Simulation summary

Compound	Symmetry	Theory	Result	measured
GeSi3	P-4m2	r2SCAN	single-crystal elastic constant C11 187 GPa; single-crystal elastic constant C12 28.6 GPa; single-crystal elastic constant C13 56.9 GPa; single-crystal elastic constant C33 158 GPa; single-crystal elastic constant C44 79.0 GPa; single-crystal elastic constant C66 50.7 GPa	-
Cs3EuP2S8	P21	r2SCAN+rVV10	Cs 5p orbital occupancy per atom 6.0; band center ε_5p − E<sub>F</sub> of occupied Cs states -7.58 eV; Eu 5d orbital occupancy per atom 1.7; Eu 4f orbital occupancy per atom 6.5; band center ε_4f − E<sub>F</sub> of occupied Eu states -0.90 eV; P 3p orbital occupancy per atom 2.8	-
MnRuZn2	I4/mmm	r2SCAN	N(E<sub>F</sub>) 0.33 per eV per atom	-
AgIr<sub>2</sub>Zn<sub>3</sub>	Cmmm	r2SCAN	plasma frequency 4.89 eV; Fermi-surface rms average of v<sub>F</sub> 8.49 ×10⁵ m/s; interconnect figure of merit ρλ 19.0 ×10⁻¹⁶ Ω m²; lowest Drude plasma frequency 4.41 eV; maximum plasma energy ħω_p 5.40 eV; figure of merit ρλ along the optimal transport axis 16.0 ×10⁻¹⁶ Ω m²	-
Cl<sub>6</sub>KPuV	P-31c	r2SCAN+U+rVV10	heat of formation -2.09 eV atom⁻¹	-
CoLaMg<sub>2</sub>	Cmcm	r2SCAN	volume 23.0 Å³ per atom	-
K<sub>2</sub>NaSb	P6<sub>3</sub>/mmc	r2SCAN+rVV10 shifted to the HSE06 gap	n<sub>⊥c</sub> (λ = 589 nm) 3.38; n<sub>c</sub>(589 nm) 3.36	-
AgHf<sub>2</sub>Pd<sub>9</sub>	P4/mmm	r2SCAN	DOS at E<sub>F</sub> with SOC 0.39 per eV per atom	-
Ca<sub>3</sub>F<sub>7</sub>	C2/m	r2SCAN	saturation magnetisation μ_0M_s 0.092 T	-
CaHfO<sub>6</sub>Y<sub>2</sub>	R3	r2SCAN with spin–orbit coupling	valence-band spin splitting 10 meV; k-linear spin-splitting coefficient of the valence band 0.06 eV Å; SOC-induced conduction-band spin splitting 0.00 meV	-
GaMn<sub>4</sub>Ta<sub>3</sub>	P4/mmm	r2SCAN	small-sphere absorption in water over the 400–700 nm range 9.9 μm²/μm³; small-sphere absorption in water over the 700–1350 nm range 3.5 μm²/μm³	-
Co<sub>5</sub>Ga<sub>2</sub>V	I4/mmm	r2SCAN	shear modulus of elasticity 92.0 GPa; E-modulus 235 GPa; Poisson's coefficient ν 0.28; theoretical density 8.64 g cm⁻³; B 175 GPa; Ranganathan–Ostoja-Starzewski anisotropy index 0.90	-
Ca<sub>2</sub>CrO<sub>4</sub>	Pna2<sub>1</sub>	HSE06	computed minimum direct band gap 3.64 eV	-
B<sub>2</sub>F<sub>8</sub>Ge	C2/m	r2SCAN with spin–orbit coupling	valence-band spin splitting 0.00 meV; k-linear spin-splitting coefficient of the valence band 0.00 eV Å; SOC-induced conduction-band spin splitting 0.00 meV; conduction-band spin-splitting constant α 0.00 eV Å	-
vacancy-ordered double perovskite Cl<sub>6</sub>Cs<sub>2</sub>Pt	-	r2SCAN+rVV10	shear modulus of elasticity 9.1 GPa; E-modulus 22.9 GPa; Poisson's coefficient ν 0.26; theoretical density 4.30 g cm⁻³; B 16.1 GPa; Ranganathan–Ostoja-Starzewski anisotropy index 0.32	density = 4.197 g/cm³
C<sub>2</sub>Hf<sub>4</sub>SnTe	P-6m2	r2SCAN	single-crystal elastic constant C11 266 GPa; single-crystal elastic constant C12 80.3 GPa; single-crystal elastic constant C13 85.7 GPa; single-crystal elastic constant C33 289 GPa; single-crystal elastic constant C44 106 GPa	-